DFT results

Calculations on cation–anion codoped Pca2₁ HfO$_2$ (Y on 6.25% of cation sites, H on 3.12% of anion sites) (zero external stress, one special quasi-random Hf$_{30}$Y$_2$O$_{62}$H$_2$ cell, domain-wall-free switching with interchange of the spacer and polar layers) with r²SCAN (remark: not checked against measurements; another path to the same state is lower) yield a transition-state energy for polarization switching, relative to the initial polar state of 73.0 meV per formula unit.
With LDA, we obtain for polar orthorhombic (Pca2_1) ZrO$_2$, Y on 3.12% of cation sites, Gd on 3.12% of cation sites, compensating O vacancies on 1.56% of O sites (no applied stress, one quasirandom Zr$_{30}$YGdO$_{63}$ supercell, single-domain homogeneous reversal, Pbcm-mediated, O crossing from one side of the cation planes to the other) (remark: not checked against measurements) a transition-state energy for polarization switching, relative to the initial polar state of 132.1 meV per formula unit, an energy of the switched state relative to the initial state, with the dopant sites unchanged of 2.2 meV per formula unit and a half the switched polarization along c of 66.6 μC cm⁻².
With r2SCAN+rVV10, we obtain for (Mg, Zr)-codoped wurtzite AlN (12.5% and 12.5% of cation sites, respectively) with consecutive basal planes filled in turn by the dopants (no applied stress, Al$_{36}$Mg$_6$Zr$_6$N$_{48}$ supercell, polarization reversed uniformly by way of the layered hexagonal phase) (remark: not checked against measurements) a transition-state energy for polarization switching, relative to the initial polar state of 176.2 meV per formula unit, an energy of the switched state relative to the initial state, with the dopant sites unchanged of 0.0 meV per formula unit and a half the switched polarization along c of 126.7 μC cm⁻².
With r2SCAN+rVV10, we obtain for Na-In co-doped wurtzite ZnO with 16.7% Na and 16.7% In on the cation sites (zero stress, single Zn$_{32}$Na$_8$In$_8$O$_{48}$ SQS, homogeneous polarization switching via the nonpolar h-BN-like phase) (remark: not checked against measurements) a transition-state energy for polarization switching, relative to the initial polar state of 27.6 meV per formula unit, an energy of the switched state relative to the initial state, with the dopant sites unchanged of -6.2 meV per formula unit and a half the switched polarization along c of 74.3 μC cm⁻².